Calculated properties

When a (11-20) slab of Pd<sub>3</sub>Au<sub>2</sub>In<sub>2</sub>Sn (space group R3m) (8.8 Å film) is calculated with r²SCAN, the calculated band gap is 0.00 eV. When a (110) film of Mg3PdZn (about 9 Å thick (on the ordered crystal's own axes)) is calculated with HSE06, the calculated band gap is 0.00 eV. We ran r²SCAN on a (11-20) slab of CoAu<sub>3</sub>Al<sub>6</sub> (space group P3m1) (4.2 Å film) and found that its calculated band gap is 0.00 eV. We ran HSEsol on TaRu<sub>2</sub> (space group I4<sub>1</sub>/amd) and found that its calculated band gap is 0.00 eV. When Mg<sub>2</sub>CdHg<sub>5</sub>S<sub>8</sub> (space group I-42m) is calculated with HSE06, the calculated band gap is 1.38 eV. We ran PBEsol on Ag<sub>7</sub>AuAl<sub>6</sub> (space group Amm2) and found that its calculated band gap is 0.00 eV. When a (111) slab of Pd<sub>6</sub>Ag<sub>2</sub>B (space group Fm-3m) (4.6 Å film) is calculated with HSE06, the calculated band gap is 0.00 eV. When a (100) slab of SrMgZnGe<sub>2</sub> (space group I-4m2) (8.8 Å film) is calculated with PBEsol, the calculated band gap is 0.00 eV. When a (010) slab of Ba<sub>5</sub>Bi<sub>2</sub>O<sub>2</sub> (space group C2/m) (11.1 Å film) is calculated with HISS, the calculated band gap is 0.40 eV. When a (100) slab of NbNiGe (space group Pnma) (6.2 Å film) is calculated with r²SCAN, the calculated band gap is 0.00 eV. We ran HSE03 on a (010) slab of Mn<sub>2</sub>TiS<sub>4</sub> (space group C2/m) (8.2 Å film) and found that its calculated band gap is 0.00 eV. We ran vdW-DF2 on the (10-10) surface of Ba2MgF6 (space group P-3m1) (9.9 Å film) (remark: doubtful: the result may have an error that comes from the set-up or the analysis) and found that its calculated band gap is 4.40 eV. When Bi<sub>2</sub>SSe<sub>2</sub> (space group C2/m) is calculated with LDA, the calculated band gap is 0.00 eV. We ran HSE12 on Ge<sub>3</sub>SiC<sub>4</sub> (space group Cm) and found that its calculated band gap is 0.67 eV. We ran vdW-DF3-opt1 on a (001) slab of In<sub>8</sub>GaBi<sub>2</sub> (space group Immm) (8.1 Å film) and found that its calculated band gap is 0.00 eV. We ran r²SCAN on a (10-11) slab of Rh<sub>2</sub>ZnSn<sub>4</sub> (space group R-3m) (7.4 Å film) and found that its calculated band gap is 0.00 eV. When a (101) slab of Li<sub>6</sub>S<sub>2</sub>Se (space group I4/mmm) (4.0 Å film) is calculated with r²SCAN, the calculated band gap is 3.71 eV. We ran r2SCAN+D3(BJ) on an atomically thin sheet of VSe<sub>5</sub> (space group Cmcm) (1 layer) and found that its calculated band gap is 0.00 eV. We ran r2SCAN+rVV10 on Sb4SeTe5 (space group P2/m) and found that its calculated band gap is 0.18 eV. When an atomically thin sheet of NbPtSeSTe<sub>2</sub> is calculated with LDA, the calculated band gap is 0.00 eV. We ran HISS on a (110) slab of Ca<sub>3</sub>SnSe<sub>4</sub> (about 12 Å thick ({100} on the underlying cubic axes), with Zn for the outermost Ca) (remark: doubtful: the k-points may have missed a band edge, or a crossing of bands) and found that its calculated band gap is 0.71 eV. When a (001) slab of La<sub>8</sub>PdSn<sub>2</sub> (space group C2/m) (12.9 Å film) is calculated with HSE06, the calculated band gap is 0.00 eV. We ran HSE06 on the (11-20) surface of Ti3TaC2N2 (space group R-3m) (7.6 Å film) and found that its calculated band gap is 0.00 eV. When a (10-10) slab of Mg<sub>3</sub>RhCu<sub>2</sub> (space group P-3m1) (15.2 Å film) is calculated with PBEsol, the calculated band gap is 0.00 eV.